First-principles data

hydroxylated (0001) surface of α-Al2O3 with a bridging OH density of 15.3 nm⁻², C atom (bonded to H, 2 C and Mg; one of 2 alike) of intact adsorbed Mg(EtCp)2, coverage 0.73 per nm² by HSE06 ΔSCF on r2SCAN+rVV10 geometries (remark: not checked against measurements; partly dissociated, with a bond stretched by over 18%) -> core-level C 1s binding-energy shift (relative to C bonded to H, 2 C and Mg in gaseous Mg(EtCp)2, C-C 1.42 Å, C-Mg 2.32 Å) -3.22 eV
fluorinated m-HfO2(001) with 7.6 bridging F/nm², C atom (bonded to H and 2 C) of intact adsorbed hexafluoroacetylacetone (enol), coverage 0.95 per nm² by HSE06 ΔSCF on r2SCAN+rVV10 geometries (remark: not checked against measurements; one of several forms of this termination; the surface is metastable, as it has a lower form; at best metastable, as a reacted form is lower) -> C 1s core-electron binding energy shift (ΔCEBE) relative to C bonded to H and 2 C in the free Hhfac molecule -1.71 eV
clean Si-Co-Si trilayer-terminated CoSi2(111), C atom (in C2H6N; bonded to 3 H and N; one of 2 alike) of reacted Ta(NMe2)5 (split into C8H24N4Ta (on Co and Si) and C2H6N (on Si)), coverage 0.91 per nm² by RPBE ΔSCF on r2SCAN+rVV10 geometries (remark: not checked against measurements; other products may be lower) -> C 1s binding energy plus the adsorbate-free surface's work function, minus the 1s binding energy of C bonded to 3 H and N in gas-phase Ta(NMe2)5 -0.29 eV
α-quartz SiO2(0001) with a geminal silanol density of 9.7 nm⁻², C atom (bonded to 2 H, and to O and Si of the surface) of intact adsorbed CH2, coverage 0.70 per nm² by r2SCAN ΔSCF on r2SCAN+rVV10 geometries (remark: not checked against measurements; at best metastable, as a reacted form is lower) -> C 1s binding energy shift relative to C bonded to 4 H in gas-phase CH4 0.71 eV, C 1s BE shift, initial-state part (reference: C bonded to 4 H in gas-phase CH4) 2.51 eV, C 1s final-state shift (screening part only) vs. C bonded to 4 H in CH4(g) -1.80 eV
SiO2/4H-SiC(11-20) interface, C atom (bonded to 3 Si at 1.77 to 1.78 Å; 2.1 Å from the defect's centre; 5.5 Å into the 4H-SiC from the interface) at a Si vacancy (charge -3; spin moment 1 μB; 3.8 Å into the 4H-SiC from the interface) in a stack by PBEsol ΔSCF on HSE06 geometries (remark: atoms' shifts narrowly missed their lab check; one small model of the interface; the mean of any spin-split line) -> C 1s core-level shift relative to the mean binding energy inside defect-free 4H-SiC -2.87 eV
clean β-Si3N4(0001) slab, C atom (bonded to 3 H and C; C-C 1.53 Å) of intact adsorbed GaEt3, coverage 0.67 per nm² by HSE06 ΔSCF on r2SCAN+rVV10 geometries (remark: not checked against measurements; the surface is metastable, as it has a lower form; partly dissociated, with a bond stretched by over 18%; at best metastable, as a reacted form is lower) -> C 1s XPS chemical shift vs. C bonded to 3 H and one C in gaseous TEGa 0.37 eV
4H-carborundum (P63mc, hexagonal), Si-O pair (SiC–OC), 4H polytype, charge +2, on the C site with 4 Si at 1.88 to 1.90 Å and the C site with 4 Si at 1.89 Å, atom: C with 4 Si at 1.83 to 1.94 Å, 3.2 Å from the defect by HSE06 ΔSCF on r2SCAN geometries (remark: such values missed their lab check) -> C 1s core-level shift relative to the same site in the perfect crystal 1.11 eV, C 1s core-level binding energy shift relative to the average over C sites in the perfect crystal 1.14 eV
NiSi(010) (clean surface, Pnma indexing, b = shortest axis), C atom (bonded to N and 3 C) of intact adsorbed Ta(NtBu)(NEt2)3, coverage 0.44 per nm² by RPBE ΔSCF on r2SCAN+rVV10 geometries (remark: not checked against measurements; the thin slab distorts; the surface is metastable, as it has a lower form; the hole is probably overscreened in this small cell; a charge-transfer final state, so the main line may lie higher) -> core-level C 1s binding-energy shift (relative to C bonded to N and 3 C in gaseous Ta(NtBu)(NEt2)3, after adding the adsorbate-free surface's work function) 0.44 eV
pristine iridium (111) substrate, C atom (in a molecule with no bond to the surface; bonded to 3 H and C; one of 4 alike) of intact adsorbed SiH3(NiPr2), coverage 0.98 per nm² by RPBE ΔSCF on r2SCAN+rVV10 geometries (remark: not checked against measurements; at best metastable, as a reacted form is lower) -> work-function-corrected C 1s BE shift (adsorbate-free surface Φ added) relative to C bonded to 3 H and C in gas-phase SiH3(NiPr2) -1.33 eV
cubic diamond (carbon), N-Mg pair (NC–MgC), charge -1, atom: C with 3 C at 1.48 Å and 1 Mg at 1.83 Å, 1.8 Å from the defect by r2SCAN ΔSCF (remark: such values missed their lab check; one k-point can split like atoms by about 0.3 eV) -> C 1s core-level shift relative to the perfect crystal -3.94 eV, initial-state component of the carbon 1s XPS chemical shift, referenced to the defect-free host -4.06 eV, final-state contribution to the C 1s core-level shift relative to the perfect crystal 0.12 eV
pristine palladium (111) substrate, C atom (bonded to H and 2 O) of intact adsorbed HCOOH, coverage 0.95 per nm² by r2SCAN ΔSCF on r2SCAN+rVV10 geometries (remark: not checked against measurements) -> ΔBE(C 1s) vs. C bonded to H and 2 O in HCOOH(g) (adsorbate-free surface work function added) -2.86 eV, initial-state part of the C 1s shift (relative to C bonded to H and 2 O in gaseous HCOOH, after adding the adsorbate-free surface's work function) 1.18 eV, final-state (screening) part of the C 1s shift (relative to C bonded to H and 2 O in gaseous HCOOH, after adding the adsorbate-free surface's work function) -4.04 eV
clean (110) surface of GaAs, C atom (bonded to 3 H and Al, and to Ga of the surface) of intact adsorbed AlMe3, coverage 0.74 per nm² by PBEsol ΔSCF on r2SCAN+rVV10 geometries (remark: not checked against measurements) -> C 1s core-level shift (CLS) referenced to C coordinated by 3 H and Al in the free AlMe3 molecule -0.58 eV
(0001) face of ruthenium with 25% of its hcp hollows filled by oxygen in a 2×2 superstructure, C atom (bonded to 2 H, C and P) of intact adsorbed BuPO3H2, coverage 0.57 per nm² by RPBE ΔSCF on r2SCAN+rVV10 geometries (remark: not checked against measurements) -> core-level C 1s binding-energy shift (relative to C bonded to 2 H, C and P in gaseous BuPO3H2, after adding the adsorbate-free surface's work function) -0.58 eV
amorphous InGaZnO4 with 6.9 OH per nm², C atom (in C6H15O3Ti; bonded to H, O and 2 C; one of 2 alike) of the adsorbed product of the step O-Ti(OiPr)3* + H2O → O-Ti(OH)(OiPr)2* + iPrOH (earlier: Ti(OiPr)4 binds at O-H and loses OiPr as iPrOH), coverage 0.86 per nm² by PBEsol ΔSCF on r2SCAN+rVV10 geometries (remark: not checked against measurements; one small patch, and a learned potential made the glass; the surface is metastable, as it has a lower form; the product may have lower forms) -> core-level C 1s binding-energy shift (relative to C bonded to H, O and 2 C in gaseous Ti(OiPr)4) -0.42 eV
wurtzite ZnO(10-10) bearing 11.9 F per nm² after fluorination, C atom (bonded to H and 2 C) of intact adsorbed hexafluoroacetylacetone (enol), coverage 0.75 per nm² by r2SCAN ΔSCF on r2SCAN+rVV10 geometries (remark: not checked against measurements; the surface is metastable, as it has a lower form; at best metastable, as a reacted form is lower; a bond of the surface opens; less sure, as electrons probably drifted into a level that the hole pulls down) -> C 1s core-electron binding energy shift (ΔCEBE) relative to C bonded to H and 2 C in the free Hhfac molecule 0.16 eV, final-state (screening) part of the C 1s shift (relative to C bonded to H and 2 C in gaseous Hhfac) -1.01 eV
pristine copper (111) substrate, C atom (bonded to 3 H and C; one of 4 alike) of intact adsorbed Zr(NEtMe)4, coverage 0.67 per nm² by RPBE ΔSCF on r2SCAN+rVV10 geometries (remark: not checked against measurements; the hole is probably overscreened in this small cell; a charge-transfer final state, so the main line may lie higher) -> core-level C 1s binding-energy shift (relative to C bonded to 3 H and C in gaseous Zr(NEtMe)4, after adding the adsorbate-free surface's work function) 0.21 eV